DFT results

Tl2SnO3 (space group C2/m) by vdW-DF-cx → ρ_calc 8.29 g cm⁻³, formation energy with respect to competing phases 183 meV per atom
NbRhSn half-Heusler(111) surface by r2SCAN+rVV10 (remark: may be polar) → surface energy σ 2.25 J m⁻²
Hf6Co7Ga16 (space group Fm-3m) by r2SCAN → ΔE_f -0.37 eV/atom
Ti2Nb3Si3 (space group P63/mcm) by r2SCAN (remark: the magnetic order is undecided) → net magnetic moment μ 0.11 μB per atom